DFT results

With DFT (r2SCAN), we obtain for fcc Al symmetric tilt Σ5 (210)/[001] GB with Pb solute (solute on the roomiest Al site, 0.89 nm² of boundary per solute atom) (remark: this method missed its lab check) a segregation energy from substitutional solution in bulk aluminum (negative when the solute is bound) of -1.27 eV.